formula	space group	system	method	remark	largest shift of a host atom [Å]
Cd4HgSSe4	Imm2	neutral Se interstitial, 30-atom cell	DFT-r2SCAN	-	0.921
portlandite CaH₂O₂	-	neutral interstitial oxygen (Oᵢ), simulation box of 45 atoms	r²SCAN+D3(BJ)	-	1.054
tetragonal Sr₄CaTe₅	I4/mmm	neutral interstitial tellurium (Teᵢ), simulation box of 30 atoms	DFT-r2SCAN	-	3.308
trigonal Cd₂Zn₂S₃Se	P3m1	neutral interstitial xenon (Xeᵢ), simulation box of 32 atoms	DFT-r2SCAN	-	1.601
trigonal YPd₃AuB	P3̄1m	neutral interstitial boron (Bᵢ), simulation box of 36 atoms	DFT-r2SCAN	-	0.535
CaInVF6	P312	neutral Ne interstitial, 27-atom cell	DFT-PBEsol	-	0.156
monoclinic Pb₄SSeTe₂	Pm	neutral lead monovacancy (V(Pb)) (next to 1 S), simulation box of 32 atoms	DFT-r2SCAN	-	0.496
tetragonal Ti₅B₂Se	I4/mcm	neutral interstitial hydrogen (Hᵢ), simulation box of 32 atoms	DFT-r2SCAN	-	0.024
tetragonal Rh₅PtNi₂	I4/mmm	neutral interstitial oxygen (Oᵢ), simulation box of 32 atoms	DFT-r2SCAN	-	0.170
cubic La₄Ge₃	I4̄3d	neutral interstitial germanium (Geᵢ), simulation box of 28 atoms	DFT-r2SCAN	-	0.627
monoclinic SnZnO₂	Pm	neutral interstitial tin (Snᵢ), simulation box of 32 atoms	DFT-r2SCAN	doubtful: the result may have an error that comes from the set-up or the analysis	1.868
Sc3Ge2	R-3	neutral Sc interstitial, 30-atom cell	DFT-r2SCAN	doubtful: the result may have an error that comes from the set-up or the analysis	3.164
orthorhombic Na₃AlAs₂	Ibam	neutral arsenic monovacancy (V(As)), simulation box of 48 atoms	DFT-HSE06	-	0.346
monoclinic Sc₄InBiO	P2₁/m	neutral scandium monovacancy (V(Sc)) (site 2 of 3), simulation box of 28 atoms	DFT-r2SCAN	-	0.276
triclinic Sr₃NiAg	P1̄	neutral interstitial silver (Agᵢ), simulation box of 30 atoms	DFT-r2SCAN	-	0.121
monoclinic YSc₄AlN₆	C2/m	neutral aluminum antisite on the scandium site (Al(Sc)) (site 2 of 2), simulation box of 36 atoms	DFT-r2SCAN	doubtful: the cells may differ in a second way, such as a distortion that only some of them made, so their differences needn't come from the stated change	0.163
cubic Sr₃Ta₄O₁₂	Im3̄	neutral interstitial boron (Bᵢ), simulation box of 38 atoms	DFT-r2SCAN	-	0.506
tetragonal SrMg₆Al₂	P4/mmm	neutral interstitial nitrogen (Nᵢ), simulation box of 72 atoms	DFT-r2SCAN	-	0.194
monoclinic Al₆NAsSb₄	C2	neutral interstitial nitrogen (Nᵢ), simulation box of 36 atoms	DFT-r2SCAN	-	0.930
monoclinic SnZrGe₂O₇	C2	neutral interstitial tin (Snᵢ), simulation box of 33 atoms	DFT-HSE06	-	1.655
tetragonal Zr₈Bi	I4/mmm	neutral interstitial bismuth (Biᵢ), simulation box of 27 atoms	DFT-r2SCAN	-	1.303
rhombohedral Hf₅ZrN₆	R32	neutral interstitial nitrogen (Nᵢ), simulation box of 48 atoms	DFT-r2SCAN	-	0.669
monoclinic CaCdI₄	C2/m	neutral interstitial oxygen (Oᵢ), simulation box of 36 atoms	r²SCAN+D3(BJ)	-	0.885
Mg4YPt2	P42/mnm	neutral Mg-on-Y antisite, 28-atom cell	DFT-r2SCAN	-	0.292
cotunnite-type MnF2	Pnma	neutral Li interstitial, 24-atom cell	DFT-r2SCAN	not the ground state	0.786
tetragonal Ba₄SrAu₂O₈	I4/mmm	neutral interstitial strontium (Srᵢ), simulation box of 30 atoms	DFT-r2SCAN	-	0.667
rhombohedral MgY₂HfO₆	R3	neutral interstitial hafnium (Hfᵢ), simulation box of 40 atoms	DFT-r2SCAN	-	1.942
rhombohedral Ti₂CGe	R3̄m	neutral interstitial carbon (Cᵢ), simulation box of 28 atoms	DFT-r2SCAN	-	0.187
rhombohedral Pd₃Se₈	R3̄	neutral interstitial hydrogen (Hᵢ), simulation box of 44 atoms	DFT-r2SCAN	-	0.422
Ca3STe2	P-3m1	neutral O interstitial, 24-atom cell	DFT-PBEsol	-	0.546
rhombohedral CdSe (cadmium selenide)	R3m	neutral interstitial lithium (Liᵢ), simulation box of 24 atoms	DFT-r2SCAN	-	0.115
monoclinic Nb₁₁Mo	C2/m	neutral niobium monovacancy (V(Nb)) (site 4 of 5), simulation box of 36 atoms	DFT-r2SCAN	-	0.234